Calculated properties

| crystal | symmetry | functional | result |
|---|---|---|---|
| CdAl2Te2Se2 | No. 1 | r2SCAN + spin-orbit coupling | valence spin splitting 0.00 meV; valence spin splitting coefficient α 0.10 eV Å; conduction spin splitting 0.00 meV; conduction spin splitting coefficient α 0.15 eV Å |
| Ca2SiO4 | No. 11 | DFT (r2SCAN) | hole mass (at 2° from [101]) 1.5 m_e; hole mass (along b) 3.3 m_e |